Simulation summary

[r²SCAN+rVV10] a shorted capacitor of tetragonal (P4mm) PbZr0.5Ti0.5O3 (001) between TiC(001) electrodes, 16 cation planes thick, ending in (Zr,Ti)O2 below and PbO above, ordered alloy, rock-salt TiC strained to fit the film, abrupt single-domain model, polarized away from the top interface, planes counted from the interface that the polarization points away from (remark: not checked against measurements; the electrode is strained by up to 7.7%): average cation Bader charge in cation layer 13 = 1.40 e, average cation Bader charge in cation layer 14 = 2.47 e, average cation Bader charge in cation layer 15 = 1.39 e, average cation Bader charge in cation layer 16 = 2.31 e
[r²SCAN+rVV10] tetragonal PbZr0.5Ti0.5O3(001) thin film (space group P4mm) with platinum (001) top and bottom electrodes shorted together, 16 cation planes thick, ending in (Zr,Ti)O2 below and PbO above, ordered alloy, fcc Pt strained to fit the film, abrupt single-domain model, polarized toward the top interface, planes counted from the interface that the polarization points away from (remark: not checked against measurements): average cation Bader charge in cation layer 13 = 2.46 e, average cation Bader charge in cation layer 14 = 1.40 e, average cation Bader charge in cation layer 15 = 2.46 e, average cation Bader charge in cation layer 16 = 1.12 e